Computed values

gadolinium yttrium iron oxide GdYFe2O6 (Pmc2_1) | r²SCAN+U shifted to the HSE06 gap | lowest photon energy with direct absorption coefficient α_dir ≥ 1 μm⁻¹: 3.73 eV | calculated absorption edge offset above E_g: 0.08 eV | lowest photon energy with direct absorption coefficient α_dir ≥ 10 μm⁻¹: 3.94 eV | direct absorption coefficient at 589 nm: 0.00 per μm | maximum theoretical PV efficiency for a 0.5-micrometer-thick absorber (direct absorption only): 0.5 %
La4SrSi3O13 (P6_3) | r²SCAN shifted to the HSE06 gap | lowest photon energy with direct absorption coefficient α_dir ≥ 1 μm⁻¹: 6.57 eV | calculated absorption edge offset above E_g: 0.10 eV | lowest photon energy with direct absorption coefficient α_dir ≥ 10 μm⁻¹: 7.04 eV | direct absorption coefficient at 589 nm: 0.00 per μm | maximum theoretical PV efficiency for a 0.5-micrometer-thick absorber (direct absorption only): 0.0 %